Computed values

rev-vdW-DF2//r2SCAN+rVV10 gives the reaction [C2H3O2]* + Ru(chd)(CO)3 → [C2H3O2]Ru(chd)(CO)2* + CO (Ru(chd)(CO)3 = tricarbonyl(1,3-cyclohexadiene)ruthenium) at a full inhibitor layer of acetic acid (bound by AcOH + OH* → C2H3O2* + H2O; 3.4 per nm²), less one molecule per cell, on amorphous SiO2 with 4.1 OH per nm² (1.45 nm² cell) (remark: not checked against measurements; from a constrained structure, not a true saddle; one patch of a glass that a learned potential made; the slab has a lower form) an apparent activation energy relative to the separated reactants of 1.16 eV and an activation energy from the adsorbed state of 1.73 eV.